Calculated properties

crystal	case	functional	remark	result
amorphous SiO<sub>2</sub> with 4.1 OH/nm²	band of the rock of CH3 bonded to N (mixed with the antisymmetric N-C stretch of CH3 bonded to N; the 4th highest in wavenumber of 4 such; one mode per cell) at the reacting site after the step O-H* + O-Hf(C5H5)(NMe2)2* → (O)2Hf(C5H5)(NMe2)* + HNMe2 (earlier: HfCp(NMe2)3 binds at O-H and loses NMe2 as HNMe2), slab model with a cell area of 1.5 nm²	rev-vdW-DF2	such values missed their lab check in r2SCAN+rVV10; one small patch, and a learned potential made the glass; the product may have lower forms	harmonic frequency 1037 1/cm
otherwise H-covered Si(110)	band of the Si-B stretch of BH2 bonded to Si (mixed with the motion of the slab's own bonds; one mode per cell) at the reacting site after the step BH3(g) → BH2* + H* (at two bonded surface atoms (bare Si and bare Si)), 1.3 nm² cell	PBEsol	the product may have lower forms	harmonic frequency 707 1/cm
amorphous HfO<sub>2</sub> with 6.7 OH/nm²	band of the O-H stretch of OH bonded to two Hf (the 2nd highest in wavenumber of 3 such; 2 modes per cell), slab model with a cell area of 1.2 nm²	r²SCAN+rVV10	such values missed their lab check in r2SCAN+rVV10; one small patch, and a learned potential made the glass	ω<sub>harm</sub> (intensity-weighted mean) 3813 1/cm; Morse-corrected vibrational frequency 3626 1/cm; harmonic frequency ω of the deuterated analog (D for H) 2776 1/cm
Ge(100)-(2×1), with one H on each dimer atom	band of the bend of GeH bonded to three Ge (2 modes per cell) at the reacting site before the step Ge-H* + SiMe3(NMe2) → Ge-NMe2* + SiHMe3, 1.3 nm² cell	rev-vdW-DF2	-	ω<sub>harm</sub> (intensity-weighted mean) 516 1/cm
AlN(10-10), with one F on each top Al and one H on each top N	band of the Al-F stretch of F bonded to Al (one mode per cell), slab model with a cell area of 0.9 nm²	r²SCAN+rVV10	-	harmonic frequency 849 1/cm; harmonic frequency ω of the deuterated analog (D for H) 855 1/cm
β-phase Si<sub>3</sub>N<sub>4</sub> (0001) surface with areal densities of 6.0 NH<sub>2</sub>/nm² and 6.0 NH/nm²	band of the rock of CH3 bonded to C (mixed with the C-C stretch of CH2 bonded to C and Si; skeletal bend at Si bonded to C, two Cl and N; the higher in wavenumber of 2 such; one mode per cell) at the reacting site after the step N-H* + Si(nPr)Cl3 → N-Si(nPr)Cl2* + HCl, slab model with a cell area of 1.5 nm²	r²SCAN+rVV10	such values missed their lab check in r2SCAN+rVV10; the product may have lower forms	harmonic frequency 1085 1/cm
4H-silicon carbide	N–Ti complex (N<sub>i</sub>–Ti<sub>Si</sub>), 4H polytype, charge -1, Cs symmetry, local vibrational mode: the 3rd highest of 4, mostly of atoms other than the defect's N	PBEsol at r²SCAN's lattice	-	harmonic vibrational frequency 988 1/cm